DFT results

In₄BAsP₂Sb₂ (space group Cm, no. 8) by r2SCAN+rVV10 → excess enthalpy over a mechanical mixture of Cm In₄BAs₃Sb₂ and Cm In₄BP₃Sb₂ -2.884 meV per atom